Computed values

HSE06-D3(BJ)//r²SCAN+rVV10 run on methylated amorphous SiO2 with 2.8 Si-CH3/nm² and 1.4 OH/nm² (model of SiOCH), reaction [C4H12NSi]* + Ru(C6H6)(chd) → [C4H12NSi]Ru(C6H6)* + chd (Ru(C6H6)(chd) = (benzene)(1,3-cyclohexadiene)ruthenium) at a full inhibitor layer of bis(dimethylamino)dimethylsilane (bound by SiMe2(NMe2)2 + H* → SiC4H12N* + C2H7N; 0.7 per nm²), 1.45 nm² cell (remark: not checked against measurements; from a constrained structure, not a true saddle; one patch of a glass that a learned potential made; the products lie above the transition state; the slab may have a lower form) finished: ΔE‡ relative to the separated reactants = 1.82 eV